Simulation summary

crystal & case & method & remark & result \\
\hline
pristine aluminum (111) substrate & surface Al atom (bonded to 6 Al, and to 2 O of the adsorbate; 0.4 Å above the adsorbate-free surface's top heavy atom) beside reacted H2O2 (split into H2O (on Al) and O (on Al)), coverage 0.91 per nm² & r2SCAN+rVV10 & other products may be lower & shortest bond length Al-Al 2.78 Å; longest bond length Al-Al 3.00 Å; shortest bond length Al-O (to the adsorbate) 1.85 Å; longest bond length Al-O (to the adsorbate) 2.04 Å \\
conversion of adsorbed HCOOH to adsorbed CHOH plus adsorbed oxygen on Rh(111) covered beforehand by 1.3 hfac per nm² & 1.57 nm² cell, hfac: hexafluoroacetylacetonate & harmonic transition-state theory on optB88-vdW//rev-vdW-DF2 & the same calculation in rev-vdW-DF2 missed its lab check on clean surfaces' barriers; the barrier may be too high, as the path starts above the reactants' lowest state & log10 of the forward rate constant in s⁻¹ (200 °C) 1.4; log10 of the forward rate constant in s⁻¹ (300 °C) 3.3; log10 of the forward rate constant in s⁻¹ (400 °C) 4.6; log10 of the backward rate constant in s⁻¹ (300 °C, per site at unit coverages) 5.9 \\
amorphous Ga2O3 & Ga atom (bonded to 5 O; 2.67 Å from the defect) at interstitial H (charge +1; as a hydroxyl; nearest metals Ga at 2.4 Å, Ga at 2.4 Å, Ga at 2.6 Å, Ga at 2.7 Å and Ga at 3.4 Å) & LAK on r2SCAN geometries & such values missed their lab check; a learned potential made the glass & quadrupole coupling C_Q of ⁷¹Ga -13.5 MHz \\
the reaction CH3CH(CH3)OH* → CH3C(CH3)OH* + H* on Ru(0001) precovered with 2.9 CH2CHCH2 per nm² & 1.02 nm² cell & rev-vdW-DF2 & - & C-H distance in the transition state (breaking bond) 1.56 Å; magnitude of the transition state's imaginary frequency (rigid slab) 948 cm-1; net Bader charge on the adsorbate in the transition state -0.20 e; zero-point correction to the forward barrier -0.17 eV \\